Sr$_2$AuGa$_3$ in P-6m2, #187 / r²SCAN / mean ε2 over 800–2500 nm (interband only, no Drude term): 21
Zr$_3$C$_2$N in I4/mmm, #139 / r²SCAN / g(E$_F$): 0.20 per eV per atom